When CrSnO₄ (#14) is calculated with r²SCAN+U, the energy of formation is -2.0 eV/atom.

We ran r²SCAN+rVV10 on K₂BiCrSe₄ (#10) and found that its net moment is 0.0 μB/atom.

We ran r²SCAN shifted to the HSE06 gap on BaThN2 (P63/mmc) and found that its calculated onset above band gap is 0.30 eV, its onset of direct absorption at 10 per μm is 2.30 eV, its direct absorption at 589 nm is 4.2 per μm and its efficiency of an ideal solar cell 0.5 μm thick by direct absorption is 23.5 %.

When IrPSe (#31) is calculated with DFT-HSE06, the calculated least direct gap is 2.18 eV, the calculated band gap with spin-orbit coupling is 1.45 eV and the calculated least direct gap with spin-orbit coupling is 2.03 eV.

When Na2SO4·8H2O (P-1) is calculated with r²SCAN+rVV10, the bulk over shear modulus is 2.39, the longitudinal sound speed is 5.12 km/s, the transverse sound speed is 2.66 km/s, the mean sound speed is 2.97 km/s, the Debye temperature is 437 K and the minimum lattice thermal conductivity is 1.4 W/(m K).

When Sr₄Rh₂TiO₉ (#150) is calculated with DFT-r2SCAN, the bulk over shear modulus is 2.05, the longitudinal sound speed is 5.77 km/s, the transverse sound speed is 3.13 km/s, the mean sound speed is 3.50 km/s, the Debye temperature is 438 K and the minimum lattice thermal conductivity is 1.2 W/(m K).

When C9H20Cl4N4O2Si (P21) is calculated with r²SCAN+rVV10, the electrons per atom (filled shells, C 2p) is 2.9, the band centre from the valence band top (filled shells, C 2p) is -5.01 eV, the electrons per atom (filled shells, O 2p) is 4.7, the band centre from the valence band top (filled shells, O 2p) is -4.57 eV, the electrons per atom (filled shells, Cl 3p) is 5.2 and the band centre from the valence band top (filled shells, Cl 3p) is -2.27 eV.

We ran r²SCAN shifted to the HSE06 gap+SOC on MgTeCl₆ (#12) and found that its refractive index at long wavelengths is 2.14, its electronic permittivity is 4.60, its refractive index at 589 nm is 2.28, its birefringence at long wavelengths is 0.096, its birefringence at 589 nm is 0.105 and its Abbe number is 10.

When KZn₄AsP₂ (#166) is calculated with DFT-r2SCAN, the energy above hull is 10 meV/atom, the cohesive energy is 2.45 eV/atom and the density is 4.41 g/cm³.

We ran DFT-r2SCAN on SrIn2Sn2 (I4/mmm) and found that its electrons per atom (filled shells, In 5s) is 1.1, its band centre from the Fermi level (filled shells, In 5s) is -6.08 eV, its electrons per atom (filled shells, In 5p) is 2.3, its band centre from the Fermi level (filled shells, In 5p) is -3.39 eV, its electrons per atom (filled shells, Sn 5s) is 1.5 and its band centre from the Fermi level (filled shells, Sn 5s) is -7.06 eV.

We ran DFT-r2SCAN on Pd₃CuZn₂ (#123) and found that its unscreened plasma energy of free electrons is 6.36 eV, its least unscreened plasma energy over polarisations is 5.95 eV, its plasmonic quality −ε1/ε2 at 633 nm is 0.47, its sunlight absorbed by an opaque piece is 35 %, its daylight through a 10 nm film is 30 % and its width of hyperbolic range is 0.00 eV.

When Li₂GaVO₄ (#2) is calculated with r²SCAN+U shifted to the HSE06 gap, the refractive index at 589 nm (nearly perpendicular to the bc plane) is 1.86, the refractive index at 589 nm (at 26° from b) is 1.98 and the refractive index at 589 nm (at 15° from c) is 2.11.

When ordered SrSn₀.₅Si₀.₅ (#38) is calculated with DFT-r2SCAN, the reflectance (450 nm) is 42 %, the reflectance (550 nm) is 45 %, the reflectance (633 nm) is 39 % and the reflectance (650 nm) is 38 %.

We ran DFT-r2SCAN on Ag6TcF12 (R-3) and found that its volume is 15 Å³/atom.

We ran DFT-r2SCAN on KEuMnH₆ (#216) and found that its mean Bader charge (K) is 0.77 e, its mean Bader charge (Eu) is 1.55 e, its mean Bader charge (Mn) is 0.89 e and its mean Bader charge (H) is -0.54 e.

We ran r²SCAN+rVV10 on Ba₂Sn₃Bi₂ (#12) and found that its elastic constant (C11) is 58.5 GPa, its elastic constant (C12) is 26.1 GPa, its elastic constant (C13) is 17.3 GPa, its elastic constant (C22) is 43.7 GPa, its elastic constant (C23) is 32.7 GPa and its elastic constant (C33) is 64.6 GPa.

When Ni₂CuGa (#59) is calculated with DFT-r2SCAN, the resistivity times mean free path along worst axis is 13.2 ×10⁻¹⁶ Ω m².

We ran DFT-r2SCAN on YPdCu₄ (#187) and found that its plasma frequency is 5.14 eV, its rms Fermi velocity is 5.29 ×10⁵ m/s, its resistivity times mean free path is 11.2 ×10⁻¹⁶ Ω m², its lowest plasma frequency is 4.28 eV, its highest plasma frequency is 6.52 eV and its resistivity times mean free path along best axis is 7.85 ×10⁻¹⁶ Ω m².

We ran DFT-r2SCAN on Hf₃Rh₂Si₃ (#63) and found that its unscreened plasma energy of free electrons is 3.19 eV, its least unscreened plasma energy over polarisations is 3.08 eV, its lowest plasmon is 19.80 eV, its sunlight absorbed by an opaque piece is 49 %, its daylight through a 10 nm film is 27 % and its width of hyperbolic range is 0.00 eV.

We ran r²SCAN+U on CrGeMoO₆ (#102) and found that its quadrupole coupling size (Ge) is 11.6 MHz, its highest NQR line (Ge) is 1.92 MHz, its field gradient Vzz (Mo) is 10.8 ×10²¹ V/m², its field gradient's asymmetry (Mo) is 0.55, its quadrupole coupling size (Mo) is 5.73 MHz and its highest NQR line (Mo) is 1.63 MHz.

When CaNi2(VO)2(PO4)4 (Pmc21) is calculated with r²SCAN+U, the calculated band gap is 1.2 eV.

We ran GW (G₀W₀@r²SCAN) on ZnTaO₃F (#2) and found that its calculated band gap is 6.8 eV.

When Zr₄PtGa (#97) is calculated with DFT-r2SCAN, the bulk modulus is 128 GPa.

We ran r²SCAN+rVV10 on Rb₆InP₃S₁₄ (#15) and found that its mean Bader charge (Rb) is 0.83 e, its mean Bader charge (In) is 1.42 e, its mean Bader charge (P) is 1.67 e and its mean Bader charge (S) is -0.82 e.

We ran DFT-r2SCAN on ZrNbPd (P4/nmm) and found that its quadrupole coupling size (Nb) is 52.5 MHz, its highest NQR line (Nb) is 8.74 MHz, its field gradient Vzz (Pd) is -8.10 ×10²¹ V/m², its field gradient's asymmetry (Pd) is 0.00, its quadrupole coupling size (Pd) is 129 MHz and its highest NQR line (Pd) is 38.8 MHz.

We ran DFT-r2SCAN on Sc2CoGa2 (C2/m) and found that its states at the Fermi level per eV per atom of its element (Sc 3d) is 0.55, its states at the Fermi level per eV per atom of its element (Co 3d) is 0.69, its states at the Fermi level per eV per atom of its element (Ga 4s) is 0.020 and its states at the Fermi level per eV per atom of its element (Ga 4p) is 0.32.

When Rb₂K₂P₃ (#63) is calculated with r²SCAN+rVV10 shifted to the HSE06 gap, the refractive index at 589 nm (along a) is 1.68, the refractive index at 589 nm (along b) is 2.46 and the refractive index at 589 nm (along c) is 3.83.

When ScVO₄ (scandium vanadate) (#13) is calculated with DFT-r2SCAN, the energy above hull is 57 meV/atom, the cohesive energy is 6.43 eV/atom and the density is 4.34 g/cm³. Experimentally, ScVO4 (I41/amd) has a density of 3600 kg/m³.

We ran DFT-r2SCAN on FePd₁₃ (#12) and found that its plasma frequency is 3.15 eV, its rms Fermi velocity is 2.43 ×10⁵ m/s, its resistivity times mean free path is 15.9 ×10⁻¹⁶ Ω m², its lowest plasma frequency is 2.86 eV, its highest plasma frequency is 3.51 eV and its resistivity times mean free path along best axis is 13.3 ×10⁻¹⁶ Ω m².

When ZrTi₄In (#65) is calculated with DFT-r2SCAN, the mean Bader charge (Zr) is 0.46 e, the mean Bader charge (Ti) is 0.26 e and the mean Bader charge (In) is -1.51 e.

We ran r²SCAN+rVV10 on C₁₄H₁₀ (#4) and found that its elastic constant (C46) is -1.3 GPa.

We ran r²SCAN+rVV10 on La4BiSb2N2 (C2/m) and found that its colour CIELAB (L*) is 69, its colour CIELAB (a*) is -3, its colour CIELAB (b*) is 3 and its colour CIELAB (C*) is 4.